Simulation summary

DFT-r2SCAN run on La2B8O15 [P2/c, no. 13] finished: net spin moment = 0.00 Bohr magnetons per atom
DFT-HSE06 run on thulium sesquitelluride [Fddd, no. 70] (remark: 4f levels left out) finished: calculated E_gap = 1.21 eV
r2SCANh run on Cd31Be7Ga2S40 [P1, no. 1] finished: volume = 22.8 A^3/atom
derived from HSE06, and from the study of doping limits (r2SCAN, against HSE06's band edges) run on YAgSe2 [P-421m, no. 113] finished: energy difference between the n-type and p-type doping limits = 1.13 eV
DFT-HSE06 run on MgZnAs2 [P21/c] finished: calculated E_gap = 1.26 eV
DFT-HSE06 run on CuAlSiTe4 [I-4, no. 82] finished: calculated E_gap = 1.46 eV
DFT-r2SCAN run on ZrIr [Pnma, no. 62] finished: formation energy per atom = -0.95 eV per atom
DFT-r2SCAN run on Y3Ge7 [Cmmm, no. 65] finished: formation energy per atom = -0.53 eV per atom
PBEsol, at the ground state's structure run on Ca3Al2Hf2SiO12 [I-42d, no. 122] finished: estimated energy separation from the Ce³⁺ 5d state to the conduction band minimum = 0.80 eV
DFT-r2SCAN run on Ca7Pb2Ge7F48 [R3] finished: modulus of rigidity = 16 GPa, Young's modulus (Y) = 34 GPa
DFT-r2SCAN run on Pb7Hf3O20(210) slab [P2/c, no. 13] finished: surface energy γ = 1.21 J m⁻²
DFT-r2SCAN run on cupric selenide [F-43m, no. 216] finished: net spin moment = 0.00 Bohr magnetons per atom